Calculated properties

When orthorhombic ScCoGe2 [Pbam] is calculated with DFT-r2SCAN, the 3d-projected local density of states at the Fermi level per eV per scandium atom is 0.39, the 3d-projected local density of states at the Fermi level per eV per cobalt atom is 0.68, the 4s-projected local density of states at the Fermi level per eV per germanium atom is 0.024 and the 4p-projected local density of states at the Fermi level per eV per germanium atom is 0.16.
We ran DFT-r2SCAN on monoclinic Sr2AgAu6Si [C2/m] and found that its 4d-projected local density of states at the Fermi level per eV per strontium atom is 0.44, its 4d-projected local density of states at the Fermi level per eV per silver atom is 0.046, its 5d-projected local density of states at the Fermi level per eV per gold atom is 0.081 and its 3p-projected local density of states at the Fermi level per eV per silicon atom is 0.49.
We ran DFT-r2SCAN on ZrCrZn11 [C2/m] and found that its 4d-projected local density of states at the Fermi level per eV per zirconium atom is 0.94, its 3d-projected local density of states at the Fermi level per eV per chromium atom is 0.48 and its 3d-projected local density of states at the Fermi level per eV per zinc atom is 0.007.
We ran DFT-r2SCAN on cubic Co3Si [Fm-3m] and found that its 3d-projected local density of states at the Fermi level per eV per cobalt atom is 0.80 and its 3p-projected local density of states at the Fermi level per eV per silicon atom is 0.22.
We ran r²SCAN+rVV10 on rhombohedral CsMn4S8 [R-3m] and found that its 3d-projected local density of states at the Fermi level per eV per manganese atom is 0.52 and its 3p-projected local density of states at the Fermi level per eV per sulfur atom is 0.18.
We ran r²SCAN+rVV10 on monoclinic Y6Ir2AuTe3 [C2/m] and found that its 4d-projected local density of states at the Fermi level per eV per yttrium atom is 0.59, its 5d-projected local density of states at the Fermi level per eV per iridium atom is 0.091, its 5d-projected local density of states at the Fermi level per eV per gold atom is 0.022, its 5s-projected local density of states at the Fermi level per eV per tellurium atom is 0.016 and its 5p-projected local density of states at the Fermi level per eV per tellurium atom is 0.11.
We ran DFT-r2SCAN on Li4Tl3Pb [I4/mmm] and found that its 6s-projected local density of states at the Fermi level per eV per thallium atom is 0.081, its 6p-projected local density of states at the Fermi level per eV per thallium atom is 0.48, its 6s-projected local density of states at the Fermi level per eV per lead atom is 0.050 and its 6p-projected local density of states at the Fermi level per eV per lead atom is 0.52.
We ran DFT-r2SCAN on orthorhombic LaNiIrAl5 [Imm2] and found that its 5d-projected local density of states at the Fermi level per eV per lanthanum atom is 0.40, its 4f-projected local density of states at the Fermi level per eV per lanthanum atom is 0.085, its 3d-projected local density of states at the Fermi level per eV per nickel atom is 0.26, its 5d-projected local density of states at the Fermi level per eV per iridium atom is 0.33 and its 3p-projected local density of states at the Fermi level per eV per aluminum atom is 0.21.
When tetragonal CaLa2Al [P4/mmm] is calculated with DFT-r2SCAN, the 3d-projected local density of states at the Fermi level per eV per calcium atom is 0.50, the 5d-projected local density of states at the Fermi level per eV per lanthanum atom is 1.09, the 4f-projected local density of states at the Fermi level per eV per lanthanum atom is 0.079 and the 3p-projected local density of states at the Fermi level per eV per aluminum atom is 0.31.
When hexagonal TiRhGa [P-62m] is calculated with DFT-r2SCAN, the 3d-projected local density of states at the Fermi level per eV per titanium atom is 0.55, the 4d-projected local density of states at the Fermi level per eV per rhodium atom is 0.14, the 4s-projected local density of states at the Fermi level per eV per gallium atom is 0.009 and the 4p-projected local density of states at the Fermi level per eV per gallium atom is 0.12.
When hexagonal Y3Cu2In3 [P-62m] is calculated with DFT-r2SCAN, the 4d-projected local density of states at the Fermi level per eV per yttrium atom is 0.75, the 3d-projected local density of states at the Fermi level per eV per copper atom is 0.084, the 5s-projected local density of states at the Fermi level per eV per indium atom is 0.031 and the 5p-projected local density of states at the Fermi level per eV per indium atom is 0.37.
We ran DFT-r2SCAN on tetragonal ZrPt6Ga [P4/mmm] and found that its 4d-projected local density of states at the Fermi level per eV per zirconium atom is 0.18, its 5d-projected local density of states at the Fermi level per eV per platinum atom is 0.55, its 4s-projected local density of states at the Fermi level per eV per gallium atom is 0.040 and its 4p-projected local density of states at the Fermi level per eV per gallium atom is 0.14.
We ran DFT-r2SCAN on monoclinic Ti2Pd2Zn3 [C2/m] and found that its 3d-projected local density of states at the Fermi level per eV per titanium atom is 0.74, its 4d-projected local density of states at the Fermi level per eV per palladium atom is 0.12 and its 3d-projected local density of states at the Fermi level per eV per zinc atom is 0.006.
When Ti2S3 [C2/c] is calculated with DFT-r2SCAN, the 3d-projected local density of states at the Fermi level per eV per titanium atom is 1.18 and the 3p-projected local density of states at the Fermi level per eV per sulfur atom is 0.11.
We ran DFT-r2SCAN on ScMgSi [I4/mmm] and found that its 3d-projected local density of states at the Fermi level per eV per scandium atom is 0.58 and its 3p-projected local density of states at the Fermi level per eV per silicon atom is 0.21.
When Ca2Ga3Si [Pmm2] is calculated with DFT-r2SCAN, the 3d-projected local density of states at the Fermi level per eV per calcium atom is 0.30, the 4s-projected local density of states at the Fermi level per eV per gallium atom is 0.008, the 4p-projected local density of states at the Fermi level per eV per gallium atom is 0.22 and the 3p-projected local density of states at the Fermi level per eV per silicon atom is 0.14.
We ran DFT-r2SCAN on monoclinic Y4PdPS2 [P2/m] and found that its 4d-projected local density of states at the Fermi level per eV per yttrium atom is 0.71, its 4d-projected local density of states at the Fermi level per eV per palladium atom is 0.12, its 3p-projected local density of states at the Fermi level per eV per phosphorus atom is 0.069 and its 3p-projected local density of states at the Fermi level per eV per sulfur atom is 0.039.
We ran DFT-r2SCAN on cubic Ni4Zn9 [I-43m] and found that its 3d-projected local density of states at the Fermi level per eV per nickel atom is 1.03 and its 3d-projected local density of states at the Fermi level per eV per zinc atom is 0.009.
When orthorhombic Ag7Al3 [Pmm2] is calculated with DFT-r2SCAN, the 4d-projected local density of states at the Fermi level per eV per silver atom is 0.052 and the 3p-projected local density of states at the Fermi level per eV per aluminum atom is 0.32.
When monoclinic Y4CoAg [C2/c] is calculated with DFT-r2SCAN, the 4d-projected local density of states at the Fermi level per eV per yttrium atom is 0.79, the 3d-projected local density of states at the Fermi level per eV per cobalt atom is 0.35 and the 4d-projected local density of states at the Fermi level per eV per silver atom is 0.047.
When orthorhombic BaIn4Sn2 [Cmmm] is calculated with DFT-r2SCAN, the 5d-projected local density of states at the Fermi level per eV per barium atom is 0.46, the 5s-projected local density of states at the Fermi level per eV per indium atom is 0.15, the 5p-projected local density of states at the Fermi level per eV per indium atom is 0.29, the 5s-projected local density of states at the Fermi level per eV per tin atom is 0.066 and the 5p-projected local density of states at the Fermi level per eV per tin atom is 0.35.
We ran DFT-r2SCAN on Y2Pt4SnGe3 [P-4m2] and found that its 4d-projected local density of states at the Fermi level per eV per yttrium atom is 0.84, its 5d-projected local density of states at the Fermi level per eV per platinum atom is 0.55, its 5s-projected local density of states at the Fermi level per eV per tin atom is 0.10, its 5p-projected local density of states at the Fermi level per eV per tin atom is 0.29, its 4s-projected local density of states at the Fermi level per eV per germanium atom is 0.060 and its 4p-projected local density of states at the Fermi level per eV per germanium atom is 0.46.
When tetragonal HfTiAuIn [P4mm] is calculated with DFT-r2SCAN, the 5d-projected local density of states at the Fermi level per eV per hafnium atom is 1.17, the 3d-projected local density of states at the Fermi level per eV per titanium atom is 1.09, the 5d-projected local density of states at the Fermi level per eV per gold atom is 0.13, the 5s-projected local density of states at the Fermi level per eV per indium atom is 0.016 and the 5p-projected local density of states at the Fermi level per eV per indium atom is 0.17.
We ran r²SCAN+rVV10 on monoclinic Ba2Ag3Sb5 [C2/c] and found that its 5d-projected local density of states at the Fermi level per eV per barium atom is 0.24, its 4d-projected local density of states at the Fermi level per eV per silver atom is 0.085, its 5s-projected local density of states at the Fermi level per eV per antimony atom is 0.032 and its 5p-projected local density of states at the Fermi level per eV per antimony atom is 0.51.
When monoclinic Mg2AgAuGa [P21/m] is calculated with DFT-r2SCAN, the 4d-projected local density of states at the Fermi level per eV per silver atom is 0.033, the 5d-projected local density of states at the Fermi level per eV per gold atom is 0.061, the 4s-projected local density of states at the Fermi level per eV per gallium atom is 0.060 and the 4p-projected local density of states at the Fermi level per eV per gallium atom is 0.43.
We ran DFT-r2SCAN on tetragonal MgVPd14 [P4/mmm] and found that its 3d-projected local density of states at the Fermi level per eV per vanadium atom is 2.00 and its 4d-projected local density of states at the Fermi level per eV per palladium atom is 1.00.
When monoclinic RbNiTc2O8 [C2/m] is calculated with r²SCAN+U, the 3d-projected local density of states at the Fermi level per eV per nickel atom is 0.32, the 4d-projected local density of states at the Fermi level per eV per technetium atom is 0.73 and the 2p-projected local density of states at the Fermi level per eV per oxygen atom is 0.17.
We ran DFT-r2SCAN on monoclinic Sc6BiAs2Te3 [C2/m] and found that its 3d-projected local density of states at the Fermi level per eV per scandium atom is 0.69, its 6s-projected local density of states at the Fermi level per eV per bismuth atom is 0.005, its 6p-projected local density of states at the Fermi level per eV per bismuth atom is 0.079, its 4s-projected local density of states at the Fermi level per eV per arsenic atom is 0.003, its 4p-projected local density of states at the Fermi level per eV per arsenic atom is 0.030 and its 5s-projected local density of states at the Fermi level per eV per tellurium atom is 0.002.
We ran DFT-r2SCAN on perovskite PbRuO3 [Pnma] and found that its 6s-projected local density of states at the Fermi level per eV per lead atom is 0.007, its 6p-projected local density of states at the Fermi level per eV per lead atom is 0.045, its 4d-projected local density of states at the Fermi level per eV per ruthenium atom is 0.91 and its 2p-projected local density of states at the Fermi level per eV per oxygen atom is 0.13.
We ran r²SCAN+rVV10 on monoclinic PtV5Te12 [Cm] and found that its 5d-projected local density of states at the Fermi level per eV per platinum atom is 0.12, its 3d-projected local density of states at the Fermi level per eV per vanadium atom is 0.80, its 5s-projected local density of states at the Fermi level per eV per tellurium atom is 0.007 and its 5p-projected local density of states at the Fermi level per eV per tellurium atom is 0.31.
When orthorhombic Sr4ZnSn8 [Pmm2] is calculated with DFT-r2SCAN, the 4d-projected local density of states at the Fermi level per eV per strontium atom is 0.36, the 3d-projected local density of states at the Fermi level per eV per zinc atom is 0.010, the 5s-projected local density of states at the Fermi level per eV per tin atom is 0.030 and the 5p-projected local density of states at the Fermi level per eV per tin atom is 0.45.
We ran DFT-r2SCAN on tetragonal Cu15Zn4Si [P4/mmm] and found that its 3d-projected local density of states at the Fermi level per eV per copper atom is 0.10, its 3d-projected local density of states at the Fermi level per eV per zinc atom is 0.007 and its 3p-projected local density of states at the Fermi level per eV per silicon atom is 0.51.